Computed values

r²SCAN gives hexagonal HfNiP [P63/mmc, #194] a reflectance dip wavelength of 410 nm and a dip reflectance of 38 %.